Simulation summary

- SrMg6Cd2 [P4/mmm], (113) surface: DFT-r2SCAN surface energy σ 0.70 J m⁻²
- BN [F-43m], (110) surface, another cut: DFT-r2SCAN surface energy σ 2.98 J m⁻²